DFT-HSE06 predicts that GeSi3 (P-4m2) (at 0.5 GPa) has a calculated Eg (direct) of 1.244 eV.